DFT results

compound; system; theory; remark; shortest tin–selenium distance for 5-coordinate tin [angstrom]; longest Sn–Se bond distance at the 5-coordinate Sn site [angstrom]; Sn–Te bond length at 5-coordinated Sn [angstrom]; Si–Se bond length at 5-coordinated Si [angstrom]; shortest silicon–tellurium distance for 5-coordinate silicon [angstrom]; longest Si–Te bond distance at the 5-coordinate Si site [angstrom]
monolayer SnSiSeTe in the SnS structure (Si, Te above, Sn, Se below); after relaxation of an initially polar structure; r2SCAN+rVV10; "not checked against measurements; another form is lower than the polar one"; 2.79; 3.31; 2.90; 2.41; 2.75; 3.36